Calculated properties

compound  system  functional  remark  Bader charge of the attacked Si [e]  Bader charge of the leaving O [e]  Bader charge of the molecule's attacking H [e]  Bader charge of the transferred H [e]
a-SiO2 (normal density, bond-switching model)  reaction Si-O + H2 → Si-H + H-O of one molecule with one Si-O bond, transition state for attack on a representative 1.6 Å Si–O bond, attacked Si coordinated by 4 O, leaving O by 2 Si at 147° to that bond  r²SCAN+rVV10  the glass is a bond-switching model  3.22  -1.53  -0.61  0.56